1. film of hexagonal ZrNi3(0001) on orthorhombic RuB2(100): r2SCAN+rVV10 ideal work of separation (W_sep) 4.40 J/m2, minimum interfacial distance 2.03 angstrom, work function difference (ZrNi3 minus RuB2) -0.436 eV
2. P42/mnm SnO2(110) on Pbam Ca2SnO4(101): r2SCAN+rVV10 with HSE06 band edges valence band offset ΔEv (positive if lower in Ca2SnO4) -1.60 eV, conduction band offset ΔEc (positive if lower in Ca2SnO4) -3.22 eV
3. I4/mmm HfH2(112) on I41/amd HfSiO4(110), fit 2: r2SCAN+rVV10 with HSE06 band edges (remark: this method failed a lab check: a barrier's change between two metals on one substrate) Ec − EF at the interface 1.79 eV, EF − Ev at the interface 5.50 eV
4. Fm-3m Ac(111) on I4/mmm Ca4Bi2O(001): r2SCAN+rVV10 minimum interfacial distance 3.71 angstrom, interfacial dipole 0.673 eV
5. film of cubic Ni(100) on rhombohedral NaInSe2(10-11): r2SCAN+rVV10 minimum interfacial distance 2.30 angstrom, interfacial dipole 0.727 eV
6. La/amorphous ZrO2: r²SCAN (remark: a learned potential made the glass) vacuum work function of the electrode cleaved from the insulator 2.82 eV
7. NiGeTeO6 (P312): r2SCAN+U bulk modulus K 160 GPa
8. P63/mmc InGaO3(10-12) on Fm-3m SrTe(100): r2SCAN+rVV10 ideal work of separation (W_sep) 0.848 J/m2, minimum interfacial distance 2.34 angstrom, interfacial dipole 1.32 eV
9. orthorhombic LaOS(111)/tetragonal LaOF(101) heterojunction, lattice match 3: r2SCAN+rVV10 with HSE06 band edges valence band offset ΔEv (positive if lower in LaOF) 2.23 eV, conduction band offset ΔEc (positive if lower in LaOF) -1.65 eV
10. Ru(0001)–HfGeO4(001) interface: r2SCAN+rVV10 metal–substrate distance 1.49 angstrom
11. P-6m2 WN(10-10) on I41/amd ZrSiO4(110): r2SCAN+rVV10 with HSE06 band edges (remark: this method failed a lab check: a barrier's change between two metals on one substrate) Ec − EF at the interface 2.20 eV, EF − Ev at the interface 4.29 eV
12. film of rhombohedral RbIO3(11-20) on tetragonal SnO2(110): r2SCAN+rVV10 ideal work of separation (W_sep) 0.806 J/m2, minimum interfacial distance 2.07 angstrom, interfacial dipole -1.09 eV
13. cubic PbTiO3(110)/cubic BaSnO3(110) heterojunction, lattice match 3: r2SCAN+rVV10 with HSE06 band edges valence band offset ΔEv (positive if lower in BaSnO3) 0.968 eV, conduction band offset ΔEc (positive if lower in BaSnO3) 1.09 eV
14. rhombohedral RbSmO2(10-14)/tetragonal CuInSe2(101) heterojunction: r2SCAN+rVV10 with HSE06 band edges (remark: 4f levels left out) valence band offset ΔEv (positive if lower in CuInSe2) -1.14 eV, conduction band offset ΔEc (positive if lower in CuInSe2) 3.00 eV
15. cubic Fe(110) on top of cubic PbSe(110): r2SCAN+rVV10 with HSE06 band edges (remark: this method failed a lab check: a barrier's change between two metals on one substrate) EF − Ev at the interface 0.506 eV
16. Im-3m Ta(100) on Cmce Bi2TeO6(010): r2SCAN+rVV10 with HSE06 band edges (remark: this method failed a lab check: a barrier's change between two metals on one substrate) Ec − EF at the interface 0.698 eV, EF − Ev at the interface 2.27 eV
17. P4/mmm FePt(001) on C2/m As2Te3(201): r2SCAN+rVV10 (remark: this method failed a lab check: work of separation) ideal work of separation (W_sep) 2.53 J/m2
18. Pd3Hf/amorphous HfO2: r²SCAN (remark: a learned potential made the glass) vacuum work function of the electrode cleaved from the insulator 4.20 eV, rigid work of separation 1.96 J/m2
19. P63/mcm Ti5Si3(0001) on Pnnm Bi2O2S(110): r2SCAN+rVV10 with HSE06 band edges (remark: this method failed a lab check: a barrier's change between two metals on one substrate) Ec − EF at the interface -0.607 eV, EF − Ev at the interface 1.94 eV
20. film of tetragonal FePt(101) on hexagonal AcBr3(10-10): r2SCAN+rVV10 minimum interfacial distance 2.52 angstrom, interfacial dipole 0.170 eV
21. tetragonal TiAl3(101) on top of tetragonal ZnSb2O6(100): r2SCAN+rVV10 with HSE06 band edges (remark: this method failed a lab check: a barrier's change between two metals on one substrate) Ec − EF at the interface -0.631 eV, EF − Ev at the interface 3.44 eV
22. GaCdON (Pca21): r2SCAN+rVV10 bulk modulus K 152 GPa
23. trigonal CaMg2N2(10-11)/cubic Si(111) heterojunction, lattice match 2: r2SCAN+rVV10 with HSE06 band edges valence band offset ΔEv (positive if lower in Si) -0.458 eV, conduction band offset ΔEc (positive if lower in Si) 1.73 eV
24. film of cubic YZn(110) on orthorhombic ScAlO3(100): r2SCAN+rVV10 minimum interfacial distance 2.31 angstrom, interfacial dipole 0.588 eV